| Crystal | Space group | Theory | Remark | Result |
|---|---|---|---|---|
| Sr2EuMoO6 | P21/c | DFT-r2SCAN | - | E_form -2.90 eV/atom |
| Ti2CN | R-3m | DFT-r2SCAN | - | mean Ti Bader volume 7.7 Å3; mean C Bader volume 12.2 Å3; mean N Bader volume 11.5 Å3 |
| shandite Rh3Sn2S2 | R-3m, rhombohedral | DFT-r2SCAN | - | ρλ figure of merit along the worst transport axis 30.3 ×10⁻¹⁶ Ω m²; spin polarization of the current 21 % |
| Ca6Ge2ON | Fm-3m | DFT-r2SCAN | - | interband contribution to ε2 at 3 eV 7.0; interband contribution to ε2 at 5 eV 6.8 |
| Mg4TiTa3N8 | R-3m, rhombohedral | DFT-r2SCAN | - | avg. Bader charge (Mg) 1.73 e; avg. Bader charge (Ti) 1.92 e; avg. Bader charge (Ta) 2.33 e; avg. Bader charge (N) -1.98 e |
| FeRuSi2 | Pmma, orthorhombic | DFT-r2SCAN | - | net magnetization 0.00 μ_B/atom |
| CaAgP3O9 | P-1, triclinic | DFT-r2SCAN | - | mean Ag Bader volume 19.0 Å3; mean Ca Bader volume 11.7 Å3; mean P Bader volume 2.9 Å3; mean O Bader volume 15.4 Å3 |
| C7H4Ag2O6S | P-1, triclinic | r2SCAN+rVV10 | - | Pugh ratio (K/G) 3.69; longitudinal wave speed cL 3.86 km s⁻¹; speed of sound (transverse waves) 1.72 km s⁻¹; average sound velocity 1.95 km s⁻¹; TD 261 K; minimum lattice thermal conductivity 0.83 W m⁻¹ K⁻¹ |
| ZrCrB | P4/nmm | DFT-r2SCAN | - | net magnetization 0.00 μ_B/atom |
| Cs2TeI2Br4 | I4/mmm | r2SCAN+rVV10 | - | n-type DOS effective mass 0.94 m₀; effective density of states at the conduction band edge at room temperature 2.3e+19 cm⁻³; energy offset of the second conduction band from the first 1.10 eV; effective mass (holes) 1.0 m₀; valence-band density-of-states effective mass 1.2 m₀; hole effective density of states (Nv) at room temperature 3.2e+19 cm⁻³ |
| Mg3Ag3Ga8 | Immm | DFT-r2SCAN | - | ħω_p 5.02 eV; vF,rms 9.20 ×10⁵ m/s; ρ0 × λ 18.8 ×10⁻¹⁶ Ω m²; minimum plasma energy ħω_p 4.30 eV; maximum plasma energy ħω_p 5.70 eV; ρ × λ (best axis) 15.2 ×10⁻¹⁶ Ω m² |
| Y2IrAgGa4 | Amm2 | DFT-r2SCAN | - | calculated E_gap with SO coupling 0.00 eV |
| AgIrS2 | R-3m | DFT-HSE06 | - | calculated bandgap energy 1.84 eV |
| BaZnCrF7 | P21/c, monoclinic | r2SCAN+U | - | me* at 2° from a 6.7 m₀; electron effective mass me* along the b direction 26 m₀ |
| C32H28F6N8O4Zn | P-1 | DFT-HSE06 | - | calculated smallest direct gap 5.27 eV; calculated E_gap with SO coupling 5.25 eV |
| Y6TeS12 | R-3 | DFT-HSE06 | - | calculated bandgap energy 0.15 eV |
| Sr3Cu6Ga5 | Immm, orthorhombic | DFT-r2SCAN | - | Cu 3d orbital occupancy per atom 9.7; DOS-weighted average of E − EF over occupied Cu 3d states -3.24 eV; Ga 4s orbital occupancy per atom 1.5; DOS-weighted average of E − EF over occupied Ga 4s states -6.16 eV; Ga 4p orbital occupancy per atom 2.7; DOS-weighted average of E − EF over occupied Ga 4p states -2.38 eV |
| CaU2O6 | Immm, orthorhombic | r2SCAN+U shifted to the HSE06 gap | - | refractive index along the a axis at 589 nm 2.19; index of refraction along b at a wavelength of 589 nm 2.36; real part of the refractive index for E ∥ c at 589 nm 2.44 |
| HfMnSi | P4/nmm, tetragonal | DFT-r2SCAN | - | absolute value of eQV_zz/h at the manganese nucleus 6.58 MHz; highest nuclear quadrupole resonance frequency of manganese 1.97 MHz; Vzz at the Si nucleus -0.20 ×10²¹ V/m²; ηQ(Si) 0.00 |
| ScIrIn2 | Cmcm, orthorhombic | DFT-r2SCAN | - | unscreened plasma energy of the conduction electrons 4.29 eV; lowest bare plasma energy over all polarisations 3.89 eV; ħω of the lowest plasmon 12.66 eV; αs (opaque sample) 46 %; visible light transmission (VLT) through a 10 nm film 21 %; width of the hyperbolic frequency range 0.00 eV |
| C2H8Cl3CuN (dimethylammonium trichlorocuprate) | P-1, triclinic | r2SCAN+rVV10 | - | hole effective density of states (Nv) at room temperature 4.7e+20 cm⁻³; spacing between the uppermost valence band and the next one of like spin 0.15 eV; energy distance to the opposite-spin VBM 0.16 eV |
| C8H6CuN3 | P21/c, monoclinic | r2SCAN+rVV10 | - | valence-band density-of-states effective mass 10 m₀; hole effective density of states (Nv) at room temperature 8.1e+20 cm⁻³; energy offset between the first and second valence bands 0.00 eV |
| CaScPt2Ga2 | P-3m1, trigonal | DFT-r2SCAN | metallic, and in good metals electrons carry most of the heat | electronic heat conductivity λe at room temperature by the Wiedemann–Franz–Lorenz law 31 W m⁻¹ K⁻¹; Pugh ratio (K/G) 2.61; longitudinal wave speed cL 3.89 km s⁻¹; speed of sound (transverse waves) 1.96 km s⁻¹; average sound velocity 2.20 km s⁻¹; TD 244 K; minimum lattice thermal conductivity 0.60 W m⁻¹ K⁻¹ |
| BaUTeO6 | P-31c, trigonal | DFT-r2SCAN | - | avg. Bader charge (Ba) 1.70 e; avg. Bader charge (U) 2.92 e; avg. Bader charge (Te) 2.42 e; avg. Bader charge (O) -1.17 e |